{"formula": "orthorhombic AgInHfTe3", "sg": "Cmcm, no. 63", "xc": "r2SCAN+rVV10", "n(Ag 4d) per atom summed over filled states": 9.8, "occupied Ag 4d band center relative to the valence band maximum [eV]": -5.07, "n(In 5s) per atom summed over filled states": 1.9, "occupied In 5s band center relative to the valence band maximum [eV]": -3.96, "n(In 5p) per atom summed over filled states": 1.2, "n(Hf 5d) per atom summed over filled states": 2.8}
{"formula": "monoclinic AuSbS3", "sg": "P2_1/c, no. 14", "xc": "r2SCAN+rVV10", "EFG V_zz (Sb) [×10²¹ V/m²]": -32.0, "Sb-site field-gradient asymmetry parameter": 0.20, "Sb quadrupolar coupling constant C_Q (absolute value) [MHz]": 420, "frequency of the uppermost Sb NQR line [MHz]": 125}
{"formula": "triclinic C14H26N4O10", "sg": "P-1, no. 2", "xc": "r2SCAN+rVV10", "minimum hydrogen–oxygen bond distance d_min [Å]": 0.98, "minimum hydrogen–nitrogen bond distance d_min [Å]": 1.03, "minimum carbon–hydrogen bond distance d_min [Å]": 1.08, "minimum carbon–oxygen bond distance d_min [Å]": 1.26, "closest C–C contact distance [Å]": 1.39}
{"formula": "monoclinic YNpCl6", "sg": "C2, no. 5", "xc": "r2SCAN+rVV10 shifted to the HSE06 gap", "refractive index at 589 nm nearly normal to the ab plane": 1.71, "index of refraction at 589 nm along a principal axis tilted 5° from a": 1.75, "index of refraction along b at a wavelength of 589 nm": 1.79}
{"formula": "orthorhombic Cr2O5", "sg": "Cmcm, no. 63", "xc": "DFT (r2SCAN)", "T_MFA [K]": 376, "Curie–Weiss temperature [K]": -191, "magnon bandwidth [meV]": 233, "maximum spin wave speed c_max [km s⁻¹]": 56, "lowest magnon velocity [km s⁻¹]": 5.1, "measured": "Cr2O5 (phase not stated): Curie-Weiss temperature = -140 K"}
{"formula": "triclinic K2TlMnCl8", "sg": "P-1, no. 2", "xc": "r2SCAN+U+rVV10 shifted to the HSE06 gap", "calculated optical absorption onset relative to E_g [eV]": 0.19, "direct-transition absorption onset at α = 10 × 10⁴ cm⁻¹ [eV]": 4.19, "coefficient of direct absorption for 589 nm light [per μm]": 0.17, "ideal solar cell efficiency for a 0.5 μm thick absorber with direct absorption only [%]": 13.9}
{"formula": "CsOH", "sg": "Pnma", "xc": "DFT (r2SCAN)", "bulk modulus [GPa]": 21.7}
{"formula": "rhombohedral FeCo4", "sg": "R-3m, no. 166", "xc": "DFT (r2SCAN)", "average Bader volume of Fe [Å³]": 10.7, "average Bader volume of Co [Å³]": 11.3}
{"formula": "Nb2CrPd9", "sg": "P4/mmm", "xc": "DFT (r2SCAN)", "Nb local moment [Bohr magnetons]": 0.11, "Cr local moment [Bohr magnetons]": 3.68}
{"formula": "monoclinic CaYbAt4", "sg": "P2/m, no. 10", "xc": "r2SCAN+rVV10", "average Bader volume of Ca [Å³]": 15.0, "average Bader volume of Yb [Å³]": 18.7, "average Bader volume of At [Å³]": 55.2}
{"formula": "hexagonal Zr5Sn3S", "sg": "P6_3/mcm, no. 193", "xc": "DFT (r2SCAN)", "400–700 nm absorption cross section per volume of a sphere in water in the small-particle limit [μm²/μm³]": 14, "700–1350 nm absorption cross section per volume of a sphere in water in the small-particle limit [μm²/μm³]": 5.6}
{"formula": "hexagonal HfV6P4", "sg": "P-6m2, no. 187", "xc": "DFT (r2SCAN)", "mean Bader charge on hafnium atoms [e]": 1.58, "mean Bader charge on vanadium atoms [e]": 0.88, "mean Bader charge on phosphorus atoms [e]": -1.71}
{"formula": "tetragonal Pt8As", "sg": "I4/mmm, no. 139", "xc": "DFT (r2SCAN)", "ε″ (interband, 3 eV)": 14, "ε″ (interband, 5 eV)": 5.6}
{"formula": "tetragonal LiY2AlO", "sg": "P4/mmm, no. 123", "xc": "DFT (r2SCAN)", "mean Bader charge on lithium atoms [e]": 0.86, "mean Bader charge on yttrium atoms [e]": 1.53, "mean Bader charge on aluminum atoms [e]": -2.32, "mean Bader charge on oxygen atoms [e]": -1.61}
{"formula": "monoclinic La4Cu2In5", "sg": "P2/m, no. 10", "xc": "DFT (r2SCAN)", "CIELAB lightness": 80, "a* (CIELAB colour)": 0.00, "CIELAB b*": 7, "C*": 7}
{"formula": "rhombohedral CsBa2Zn2F9", "sg": "R3m, no. 160", "xc": "DFT (r2SCAN)", "mean Bader charge on cesium atoms [e]": 0.91, "mean Bader charge on barium atoms [e]": 1.74, "mean Bader charge on zinc atoms [e]": 1.49, "mean Bader charge on fluorine atoms [e]": -0.82}
{"formula": "monoclinic MnNbO3F", "sg": "P2_1/m, no. 11", "xc": "r2SCAN+U", "Nb quadrupolar coupling constant C_Q (absolute value) [MHz]": 46.0, "frequency of the uppermost Nb NQR line [MHz]": 7.56, "EFG V_zz (F) [×10²¹ V/m²]": -5.40, "F-site field-gradient asymmetry parameter": 0.54}
{"formula": "tetragonal Zr5Ru4Cu", "sg": "P4/mmm, no. 123", "xc": "DFT (r2SCAN)", "average Bader volume of Zr [Å³]": 13.5, "average Bader volume of Ru [Å³]": 21.8, "average Bader volume of Cu [Å³]": 18.6}
{"formula": "rhombohedral Rb4La3PuO8", "sg": "R-3m, no. 166", "xc": "DFT (r2SCAN)", "minimum plutonium–oxygen bond distance d_min [Å]": 2.41, "minimum lanthanum–oxygen bond distance d_min [Å]": 2.45, "minimum rubidium–oxygen bond distance d_min [Å]": 2.97}
{"formula": "hexagonal Hf2CoAl3", "sg": "P6_3/mmc, no. 194", "xc": "DFT (r2SCAN)", "ε″ (interband, 3 eV)": 15, "ε″ (interband, 5 eV)": 9.0}
{"formula": "LiInPaCl6", "sg": "P-31c", "xc": "r2SCAN+rVV10 shifted to the HSE06 gap", "real part of the refractive index at 589 nm with the electric field perpendicular to c": 1.79, "index of refraction along c at a wavelength of 589 nm": 1.80}
{"formula": "trigonal MgAg2ZnGa", "sg": "P3m1, no. 156", "xc": "DFT (r2SCAN)", "ħω_p (intraband, unscreened) [eV]": 6.65, "smallest eigenvalue of the unscreened plasma frequency tensor [eV]": 6.55, "lowest plasmon energy ħω_pl [eV]": 10.10, "−ε_1/ε_2 at 633 nm": 0.02, "solar absorptance of an opaque sample [%]": 35, "visible light transmission (VLT) through a 10 nm film [%]": 16}
{"formula": "cubic MgZrNiZn", "sg": "F-43m, no. 216", "xc": "DFT (r2SCAN)", "n(Zr 4d) per atom summed over filled states": 3.8, "E_F-referenced center of mass of the occupied Zr 4d partial DOS [eV]": -1.89, "n(Ni 3d) per atom summed over filled states": 8.9, "E_F-referenced center of mass of the occupied Ni 3d partial DOS [eV]": -1.69, "n(Zn 3d) per atom summed over filled states": 9.9, "E_F-referenced center of mass of the occupied Zn 3d partial DOS [eV]": -7.42}
{"formula": "CsHg(NO3)Cl2", "sg": "P63/mmc", "xc": "DFT (r2SCAN)", "hole effective mass in the ab plane [m_e]": 42}